Calculated properties

DFT-PBEsol gives germanium-III an onset of strong absorption (10 per μm) of 0.971 eV, a reflectance at 589 nm of 66.12 %, a refractive index at 589 nm of 5.623, an extinction coefficient at 589 nm of 4.745, a refractive index at 193 nm of 0.756 and an extinction coefficient at 193 nm of 2.547. In experiments on Ge (amorphous), the refractive index is 4 (long-wavelength limit).